First-principles data

Compound, Symmetry, Case, Theory, Remark, Result
structurally amorphous PtAl2, -, prepared by the melt-quenching technique, DFT (PBEsol), a learned potential made the glass, density of states at the Fermi energy N(EF) 0.28 states/(eV atom); energy above the Fm-3m crystal 0.161 eV/atom
TaSi2, P6222, "freestanding 0.87-nm-thick (0001)-oriented thin film, number of atomic layers N = 4", RPBE on rescaled r2SCAN geometries, -, DOS at EF 0.725 states/(eV atom)
W, Im-3m, "gallium atoms randomly occupying tungsten lattice sites, N_defects/N_sites = 3.0/100", DFT (PBEsol), -, DOS at EF 0.43 states/(eV atom)
TaN, Fm-3m, "freestanding 0.66-nm-thick (100)-oriented thin film, number of atomic layers N = 3", PBEsol on rescaled r2SCAN geometries, -, DOS at EF 0.895 states/(eV atom)
AlSc, Pm-3m, "free-standing wire, 1.32 nm across and running along [100],, 24 atoms/cell, cell formula Al12Sc12", PBEsol on rescaled r2SCAN geometries, -, DOS at EF 0.936 states/(eV atom)
PdSi, Pnma, "free-standing 0.17 nm thick (010) film, 1 atomic layer", r2SCAN meta-GGA, "as cut, the layer is separate chains rather than a bonded sheet; partly reconstructed from the ideal cut", DOS at EF 0.852 states/(eV atom)
NbAs, I41md, "free-standing 1.13 nm thick (112) film, 10 atomic layers, unlike faces with the top one Nb-terminated, with 3.2 O atoms/nm² adsorbed in an ordered layer on the top face", r2SCAN meta-GGA, "magnetic here, unlike the bulk, perhaps spuriously; functionals differ widely on its moments", N(EF) per atom of the conductor 0.0966 states/(eV atom)
W2N, I41/amd, "freestanding 0.79-nm-thick (001)-oriented thin film, 12-atomic-layer slab, W-terminated on both sides, unrelaxed spacing of 0.14 Å to the subsurface N layer", r2SCAN meta-GGA, -, DOS at EF 0.390 states/(eV atom)